{"formula": "CoPt3", "sg": "Pm-3m", "case": "-3% biaxial strain in the (001) plane", "xc": "r2SCAN", "lowest optical-branch frequency at the BZ center (negative for an imaginary mode) [1/cm]": 102.7}
{"formula": "SrPb2O2Cl2", "sg": "C2/m", "xc": "LDA", "remark": "doubtful: it includes the strain energy of another functional's geometry", "heat of formation [eV atom⁻¹]": -1.9}
{"formula": "RbNaTeCl6", "sg": "P312", "case": "-2.4% uniaxial strain along [1-100]", "xc": "DD-RSH-CAM", "calculated band gap [eV]": 5.5}
{"formula": "S2SeZn3", "sg": "P6_3mc", "xc": "r2SCAN", "mean atomic volume [Å3/atom]": 21}
{"formula": "AlGa2PSb2", "sg": "Imm2", "xc": "PBEsol+D3(BJ)", "remark": "doubtful: the gap is so narrow that the bands may be inverted", "average electron effective mass [m0]": 0.04}
{"formula": "MgCd3Se3Te", "sg": "P3m1", "xc": "MACE-MPA-0 (machine-learned potential)", "mean atomic volume [Å3/atom]": 31}
{"formula": "Lu2AgSn", "sg": "Fm-3m", "xc": "r2SCAN", "ρ [g/cm^3]": 10.25, "mean nearest-neighbour (NN) spacing [angstrom]": 3.119, "unit-cell parameter a [angstrom]": 7.203, "avg. NN distance at the Lu site (8 neighbors) [angstrom]": 3.119}
{"formula": "Fe6Pt4NiPd", "sg": "I4/mmm", "xc": "PET-OMat-S (machine-learned potential)", "heat of formation [eV atom⁻¹]": -0.2}
{"formula": "GaAl3PSb3", "sg": "Cm", "xc": "PBEsol", "bulk modulus B0 [GPa]": 59}
{"formula": "CsHI2", "sg": "I4/mcm", "xc": "LDA", "remark": "doubtful: it includes the strain energy of another functional's geometry", "heat of formation [eV atom⁻¹]": -1.1}
{"formula": "AsHgP", "sg": "R3m", "xc": "PBEsol", "single-crystal elastic constant C44 [GPa]": 3.88, "Poisson's ratio (Hill)": 0.294}
{"formula": "InRbSe", "sg": "Cmcm", "xc": "HSE06", "mean atomic volume [Å3/atom]": 34}
{"formula": "BaO5Sr4", "sg": "I4/mmm", "xc": "r2SCAN", "lowest optical-branch frequency at the BZ center (negative for an imaginary mode) [1/cm]": 64.07, "mean clamped-ion dielectric constant": 3.599, "directionally averaged long-wavelength refractive index": 1.897, "Δn (ne − no)": -0.004}
{"formula": "BaPtZn", "sg": "P6_3/mmc", "case": "[11-20] axis strained by +2%, remaining dimensions unchanged", "xc": "HSE06", "density of electronic states g(E) within roughly 0.2 eV on either side of the Fermi level [states/eV per atom]": 0.356, "elastic strain energy [meV atom⁻¹]": 3.097, "uniaxial stress σ (positive in tension) [GPa]": 1.858}
{"formula": "CaRhZn", "sg": "Imma", "xc": "PBEsol", "remark": "without LO-TO splitting", "maximum zone-center phonon frequency (no LO-TO splitting) [1/cm]": 244}
{"formula": "Br3Hf2ISe4", "sg": "P1", "xc": "BEEF-vdW", "heat of formation [eV atom⁻¹]": -1.1}